Simulation summary

DFT-r2SCAN run on CrAl3 (I4/mmm) (remark: not the ground state; doubtful) finished: average volume per atom = 14.7 Å^3/atom
PET-OMat-S (machine-learned potential) run on palladium copper silicide PdCu2Si (I-4m2) finished: frequency of the lowest Γ-point optical mode (negative values denote imaginary frequencies) = 66.38 cm^-1
rVV10 run on S3 Se1 V1 Zr1 (Pm), +0.75% strain applied along the [010] axis finished: largest V–ligand distance in the first coordination shell = 2.522 Å, mean transverse strain ε_trans = -0.192 %
DFT-r2SCAN run on V3W6Mo2 (C2/m) finished: unit-cell parameter a = 27.98 Å, b lattice parameter = 4.392 Å, lattice parameter c = 2.715 Å, calculated density = 14.44 g/cc, ⟨dNN⟩ = 2.675 Å, β angle of the conventional unit cell = 93.68 °
DFT (LDA) run on Br1 H3 Pb1 (Cmc2_1), at p = 5 GPa finished: computed band-gap energy = 2.25 eV
SevenNet-0 (machine-learned potential) run on intermetallic LiPt2 (Fd-3m) (remark: without LO-TO splitting) finished: highest phonon wavenumber at q = 0 (without LO–TO splitting) = 238 cm^-1
r²SCAN+rVV10 run on Sn2Te3 (R-3m), +3.6% biaxial strain in the (0001) plane finished: unit-cell parameter a = 4.384 Å, lattice parameter c = 29.16 Å, calculated density = 6.364 g/cc, ⟨dNN⟩ = 3.026 Å, smallest first-neighbour distance of tin = 2.994 Å, largest Sn–ligand distance in the first coordination shell = 3.157 Å
MACE-MPA-0+D3(BJ) (machine-learned potential) run on Ge1 O8 Si1 Zr2 (I-4m2) finished: average volume per atom = 11.6 Å^3/atom
DFT-PBEsol run on Cd1 Pb3 S1 Se3 (P4mm), +0.5% isotropic strain within the (001) plane finished: strain-induced change in total energy = 0.478 meV atom⁻¹, average in-plane stress (σxx + σyy)/2 (tensile > 0) = 0.707 GPa
MS0 run on SiClF3 (Cmc21), at 3 GPa finished: average electron effective mass = 0.55 m_0
PET-MAD-S 1.6 (machine-learned potential) run on yttrium copper selenide Y3CuSe6 (P-1), +3% strain applied along the [001] axis finished: average volume per atom = 25.6 Å^3/atom
rVV10 run on C6H8P2 (P2_1/c) (remark: doubtful) finished: hole eff. mass (directional harmonic avg.) = 0.502 m_0
DFT (LDA) run on intermetallic Co2Pd3Pt3 (Fmmm) (remark: not the ground state) finished: near-Fermi-level density of states (DOS, window half-width ≈ 0.4 eV) = 1.653 states/eV per atom, maximum site-projected spin moment = 1.959 Bohr magnetons
DFT-r2SCAN run on 15R-ZnS finished: hole eff. mass (directional harmonic avg.) = 0.439 m_0; vs measured: ZnS (phase not stated): hole mass 0.59 m_e
PET-OMat-S (machine-learned potential) run on intermetallic Sr2CoAl (R3m) finished: elastic constant C44 = 2.53 GPa, Poisson's ratio (Hill) = 0.388, polycrystalline P-wave velocity = 3.444 km s⁻¹, speed of sound (shear waves, polycrystal) = 1.473 km s⁻¹, θD from elastic constants = 156.3 K
PET-OMat-S (machine-learned potential) run on titanium tantalum nickel silicide TiTa2NiSi4 (Pmm2), at p = 6 GPa (remark: doubtful: it relaxed to a cell whose proportions differ from the given one's by over 8%) finished: average volume per atom = 14.2 Å^3/atom